DFT results

Formula, Space group, Functional, Heat of formation [eV per atom]
Ge2SbO6, P42/mnm, r2SCAN, -1.52
CsCu2VTe4, Ama2, r²SCANh, -0.60
K2B2S5, Pbcn, HSE06, -0.86
Mg2GeS3, P-3m1, HSE06+D3, -1.19
strontium metaborate, P6_3/mcm, r²SCAN+rVV10, -2.78
Er5Si3, P6_3/mcm, r²SCAN+rVV10, -0.81
BaSbSe2F, P2_1, r²SCAN+rVV10, -1.94
ScInTe3, Cmc2_1, r²SCAN+rVV10, -0.91